Compound; experiment; Functional; Computed band gap [eV]
lanthanum dititanate pyrochlore; La2Ti2O7 (monoclinic perovskite, P21): band gap = 3.8 eV; HSE06; 4.3